According to revPBE, tellurium-I (remark: doubtful: the differences between the cells may be largely numerical noise or rounding) has a lowest optical phonon at the zone centre (negative if imaginary) of 82.08 cm⁻¹.